WC predicts that the (110) face of MnCo₃Al₄ (P4/mmm) (10.0 Å film) has an E_vac − EF of 4.7 eV. PBEsol predicts that the (001) face of SbP₅ (P2₁/m) (16.3 Å film) has an average DOS within approximately ±0.2 eV of the Fermi level of 0.114 states/eV per atom. r2SCAN predicts that Ag (Fm3̄m) has a cell length a of 4.103 angstrom. Experiment gives Ag (Fm-3m) a = 4.086 Å (fcc, 298 K). r2SCAN gives an In atom occupying a Ge lattice site (9-fold site) in ScNi₆Ge₄ (P6̄m2) (1 in 12) a cell length a of 6.801 angstrom, a unit-cell parameter c of 3.654 angstrom, a mean dopant–neighbour distance over the 9 closest atoms of 2.522 angstrom and a change in average atomic volume of 2.022 %.